DFT results

1. Q³ α-cristobalite SiO2(101) surface (4.9 SiOH nm⁻²), band of the symmetric Si-C stretch of CH3 bonded to Si (mixed with the symmetric Si-O stretch of O bonded to two Si; one mode per cell) at the reacting site before the step O-SiMe3* + SiH(NMe2)3 → O-SiH(NMe2)2* + SiMe3(NMe2) (earlier: SiMe3(NMe2) binds at O-H and loses NMe2 as HNMe2), computational cell 1.6 nm² in area: r²SCAN+rVV10 (remark: not checked against measurements; less sure, as it couples to atoms that were held) IR intensity per cell from the dynamic dipole normal to the surface 6.4 km/mol
2. Si(100)-(2×1) with the dangling bond of each dimer atom saturated by H, band of the skeletal bend at C bonded to three C and Ru (mixed with the skeletal bend at Ru bonded to five C and two Si; the lower in wavenumber of 2 such; one mode per cell) at the reacting site after the step Si-H* + Ru(EtCp)(dmpd) → Si-Ru(EtCp)* + Hdmpd (dmpd = 2,4-dimethylpentadienyl), computational cell 1.2 nm² in area: r²SCAN+rVV10 (remark: not checked against measurements; the product may have lower forms) IR intensity per cell from the dynamic dipole normal to the surface 0.0 km/mol
3. β-Si3N4(0001) covered with NH2 (6.0 nm⁻²) and NH (6.0 nm⁻²), band of the rock of NH2 bonded to Si (5 modes per cell) at the reacting site before the step Ru(dmbd)(CO)3 → Ru(dmbd)(CO)2* + CO (dmbd = 2,3-dimethylbutadiene), computational cell 1.5 nm² in area: rev-vdW-DF2 (remark: not checked against measurements) IR intensity per cell from the dynamic dipole normal to the surface 6.7 km/mol
4. OH-terminated amorphous InGaZnO4 (6.9 OH nm⁻²), band of the Ga-O stretch of OH bonded to Ga and W (mixed with the antisymmetric W-F stretch of F bonded to W; Ga-F stretch of F bonded to Ga and W; one mode per cell) at the reacting site before the step O-H* + O-WF5* → (O)2WF4* + HF (earlier: WF6 binds at O-H and loses F as HF), computational cell 1.2 nm² in area: r²SCAN+rVV10 (remark: not checked against measurements; one small patch, and a learned potential made the glass) IR intensity per cell from the dynamic dipole normal to the surface 2.1 km/mol